[r²SCAN] Zr2MoSi2 [P4/mbm], +5.4% shear strain between [110] and [001]: average DOS within approximately ±0.2 eV of the Fermi level = 0.342 states/eV per atom, elastic strain energy = 21.56 meV per atom, shear stress σs = 7.433 GPa
[GLLB-SC] Y₄C₃ [I4̄3d]: direction-averaged hole mass mh (harmonic mean) = 0.301 m_0
[PET-MAD-S 1.6+D3(BJ) (machine-learned potential)] In₂Te₃ [I4₁md]: enthalpy of formation = -0.40 eV atom⁻¹ [experiment: In2Te3 (F-43m): formation enthalpy = -191.7 kJ/mol]
[MACE-MPA-0+D3(BJ) (machine-learned potential)] CH₃Cl [P2₁/c], under 4 GPa (remark: without LO-TO splitting): top zone-centre optical mode = 3156 cm-1